HSE06 predicts that Li3PaTi4O12 (space group Im-3) has a computed direct gap Eg^dir of 3.11 eV, a computed Eg (with SOC) of 3.08 eV and a computed SOC-corrected minimum direct gap of 3.11 eV.
r2SCAN predicts that monoclinic Ca2GaNbO6 (space group #12) has a mean atomic volume of 11.5 Å³/atom.
r2SCAN predicts that Na2YbWO4(PO4) (space group Ibca) has an absolute value of the spin moment μS at the Yb site (SOC included) of 0.88 Bohr magnetons and a net spin magnetic moment including spin–orbit interaction of 0.92 μB per formula unit.
r2SCAN+U predicts that monoclinic CaPuGe2O7 (space group #5) has a formation energy of -2.65 eV per atom.